Simulation summary

Within r²SCAN+rVV10, CsCr5Te8 (cesium chromium telluride) (C2/m) is found to have a log moment slope with log volume of 0.41 and a hydrostatic bulk modulus of 40.2 GPa.
Within DFT-r2SCAN, the Ni-Cu compound Ni7Cu (Fm-3m) is found to have a log moment slope with log volume of 0.77 and a hydrostatic bulk modulus of 214 GPa.
Tb5CuBi3 (P-62m) was studied in r²SCAN+rVV10 (remark: 4f moments left out), where its log moment slope with log volume equals 3.14 and its hydrostatic bulk modulus equals 68.1 GPa.
the Co-Ru-Al compound Co4RuAl5 (P4/mmm) was studied in DFT-r2SCAN, where its log moment slope with log volume equals 5.82 and its hydrostatic bulk modulus equals 176 GPa.
CuPdO3 (copper palladium oxide) (Cmmm) was studied in DFT-r2SCAN, where its log moment slope with log volume equals 0.18 and its hydrostatic bulk modulus equals 200 GPa.
Within DFT-r2SCAN, CoNiCuAl (F-43m) is found to have a log moment slope with log volume of 1.58 and a hydrostatic bulk modulus of 163 GPa.
spinel CuV2S4 was studied in DFT-r2SCAN, where its log moment slope with log volume equals 0.96 and its hydrostatic bulk modulus equals 102 GPa.
Within DFT-r2SCAN, the V-Cr-Ni compound V3Cr2Ni (P4/mmm) is found to have a log moment slope with log volume of 3.89 and a hydrostatic bulk modulus of 149 GPa.
Within DFT-r2SCAN, the Ti-Nb-Al compound Ti5NbAl4 (P4/mmm) is found to have a log moment slope with log volume of 3.81 and a hydrostatic bulk modulus of 114 GPa.
eta-carbide Mo4Co2C was studied in DFT-r2SCAN, where its log moment slope with log volume equals 2.22 and its hydrostatic bulk modulus equals 284 GPa.
CuMgCoF6 (copper magnesium cobalt fluoride) (C2/c) was studied in r²SCAN+U, where its log moment slope with log volume equals 0.14 and its hydrostatic bulk modulus equals 88.7 GPa.
Within DFT-r2SCAN, Ni3VS4 (nickel vanadium sulfide) (P-43m) is found to have a log moment slope with log volume of 0.95 and a hydrostatic bulk modulus of 52.3 GPa.
Within DFT-r2SCAN, the La-Y-Ag compound La3Y4Ag (P4/mmm) is found to have a log moment slope with log volume of 0.71 and a hydrostatic bulk modulus of 38.1 GPa.
Within r²SCAN+U, SrNbV2O8 (strontium niobium vanadium oxide) (P-3m1) is found to have a log moment slope with log volume of 0.33 and a hydrostatic bulk modulus of 75.2 GPa.
Within DFT-r2SCAN, Ta4Co2N (tantalum cobalt nitride) (Fd-3m) is found to have a log moment slope with log volume of 1.08 and a hydrostatic bulk modulus of 261 GPa.
Within DFT-r2SCAN, CaFe2Ni3 (P6/mmm) is found to have a log moment slope with log volume of 0.42 and a hydrostatic bulk modulus of 125 GPa.